Simulation summary

Formula & Symmetry & Method & Formation energy per atom [eV per atom] \\
\hline
magnesium manganese nitride (Mg9Mn3N8) & R-3 & DFT-r2SCAN & -0.79 \\